Computed values

With r²SCAN, we obtain for Cr solute at the Σ19 (116)/[11̄0] symmetrical tilt grain boundary of bcc Mo (Mo substitutional site, 1.9 Å off the boundary plane, 1 solute/0.61 nm²) (remark: this method missed its lab check) an impurity segregation energy with respect to the substitutional position in bulk Mo (negative = attractive) of -0.31 eV.
Calculations on Co at the coincidence interface of Mo(110) with Ti(0001) (one solute atom per 1.05 nm², matched at 15:14 surface cells, rotated by 0.4°, Ti strained by 1.4% and -0.6%) with r²SCAN (remark: not checked against measurements; an idealized interface, with no sites tried inside the Ti; the partner has distorted) yield a segregation energy at the most stable site, relative to a substitutional site in bulk Mo (negative = favorable segregation) of -1.75 eV.
With GGA-PBEsol, we obtain for Ir at the Mo(001)/TiN(001) coincidence interface (A = 0.79 nm² per solute, coincidence lattice of 8:9 surface meshes, azimuthal rotation 45°, TiN strained by -0.7% and -0.7%) (remark: not checked against measurements; an idealized interface, with no sites tried inside the TiN) a segregation energy at the most stable site, relative to a substitutional site in bulk Mo (negative = favorable segregation) of -2.36 eV.
Calculations on Zr at the Mo(110)/TaN(0001) coincidence interface with Ta-terminated WC-type TaN (substitution at the most compressed Mo site, coverage one solute per 1.05 nm², 15 and 14 surface cells matched, relative rotation 0.4°, TaN strained 1.4% and -0.7%) with r²SCAN (remark: not checked against measurements; an idealized interface, with no sites tried inside the TaN) yield an impurity segregation energy with respect to the substitutional position in bulk Mo (negative = attractive) of 0.07 eV.
With r²SCAN, we obtain for Hf at the coincidence interface of Mo(110) with Ru(0001) (substituting on the most open Mo site, one solute atom per 1.05 nm², matched at 15:16 surface cells, rotated by 24.7°, Ru strained by 3% and 0.9%) (remark: not checked against measurements; an idealized interface, with no sites tried inside the Ru) an impurity segregation energy with respect to the substitutional position in bulk Mo (negative = attractive) of -0.24 eV.